Computed values

ZrSiC₂ (P3m1), +1.2% biaxial strain in the (0001) plane
functional: PBEsol on HSE06 bands with spin–orbit coupling
remark: doubtful
hole mobility μh normal to the plane of strain at 300 K: 77.87 cm²/(V s)

SiC (P4₂/mnm)
functional: PBEsol on HSE06 bands with spin–orbit coupling
remark: doubtful
hole mobility μh normal to the plane of strain at 300 K: 127.4 cm²/(V s)
measured: SiC (4H, P63mc): hole mobility 0.012 m²/(V s) (300 K, undoped)

HfSnS4 (P3m1), -1.5% biaxial strain in the (0001) plane
functional: PBEsol on HSE06 bands with spin–orbit coupling
remark: doubtful
hole mobility μh normal to the plane of strain at 300 K: 0.220 cm²/(V s)

InAlPAs (R3m), +1% biaxial strain in the (0001) plane
functional: PBEsol on HSE06 bands with spin–orbit coupling
remark: doubtful
hole mobility μh normal to the plane of strain at 300 K: 149.9 cm²/(V s)